Computed values

When WMoSe3Te [P3m1, #156] (-4.5% uniaxial strain along [1-100]) is calculated with HSE06@PBE, the calculated bandgap is 1.13 eV.
When VSnS3Se [P21/m, #11] (+0.75% uniaxial strain along [001]) is calculated with PBE+D3(BJ), the calculated bandgap is 0.00 eV.